Simulation summary

| Compound | Space group | Functional | Vertical energy spacing from the valence band edge to the next band below [eV] |
|---|---|---|---|
| calcium tetraborate (CaB4O7) | Pmn2_1 | a calculation of effective masses (r2SCAN on HSE06's structure, without spin-orbit coupling) | 0.00 |